Computed values

At the r2SCAN on HSE06 geometries level, Ge on Al's site next to Si on Al's site in wurtzite AlN in P63mc (charge +1, spin 1/2, about Cs symmetry, nucleus: Al with 4 N at 1.88 to 1.90 Å, 3.16 Å from the atom with the most spin, mean of 2 alike) (remark: this charge is never the stable one; the isotropic part lacks core polarization) shows a ²⁷Al Fermi contact coupling A_iso of 12.8 MHz and a ²⁷Al dipolar hyperfine coupling b (A_∥ = a_iso + 2b) of 0.75 MHz. According to DD-PBE0 on HSE06 geometries, the N_O-Cu_i associate in sapphire (Al2O3) (charge +2, spin 1, about C1 symmetry, nucleus: Al with 5 O at 1.83 to 1.99 Å and 1 N at 2.03 Å, 3.65 Å from the atom with the most spin) (remark: the isotropic part lacks core polarization) has a ²⁷Al Fermi contact coupling A_iso of 5.14 MHz and a ²⁷Al dipolar hyperfine coupling b (A_∥ = a_iso + 2b) of 1.72 MHz. According to DD-PBE0 on HSE06 geometries, the Al_C-Mg_C associate in cubic diamond (C) (charge +1, spin 1, about C3v symmetry, nucleus: Al with 9 C at 1.78 to 2.11 Å and 1 Mg at 2.12 Å, part of the defect, 3.63 Å from the atom with the most spin) (remark: the isotropic part lacks core polarization) has a ²⁷Al Fermi contact coupling A_iso of -4.61 MHz and a ²⁷Al dipolar hyperfine coupling b (A_∥ = a_iso + 2b) of -0.01 MHz.